Computed values

compound; symmetry; theory; remark; ΔE relative to P21/m [meV per atom]
2H-molybdenum ditelluride; P6_3/mmc, #194; LDA (VWN); doubtful: it includes the strain energy of another functional's geometry; -18.73
magnesium zinc oxide (Mg3ZnO4); Cmmm, #65; SCAN; doubtful: it includes the strain energy of another functional's geometry; -1.36
B2 CoFe; Pm-3m; LDA; doubtful: it includes the strain energy of another functional's geometry; -28.21